Simulation summary

| compound | space group | functional | near-Fermi-level density of states (DOS, window half-width ≈ 0.4 eV) [states/eV per atom] |
|---|---|---|---|
| MoSiC2 | P63mc | LDA | 0.444 |